Calculations on a C atom (in C11H13Hf; bonded to 3 H and Hf) of reacted HfCp2Me2 (split into C11H13Hf (on O) and CH3 (on Si)) on dried amorphous SiO2 substrate with exposed, strained silicon sites and 1.4 × 10¹⁴ free OH groups per cm² (adsorption density 0.69 nm⁻²) with r2SCAN ΔSCF on r2SCAN+rVV10 geometries (remark: not checked against measurements; one small patch, and a learned potential made the glass; the surface is metastable, as it has a lower form; other products may be lower) yield a core-level C 1s binding-energy shift (relative to C bonded to 3 H and Hf in gaseous HfCp2Me2) of 0.14 eV, an initial-state part of the C 1s shift (relative to C bonded to 3 H and Hf in gaseous HfCp2Me2) of 0.68 eV and a final-state (screening) part of the C 1s shift (relative to C bonded to 3 H and Hf in gaseous HfCp2Me2) of -0.54 eV.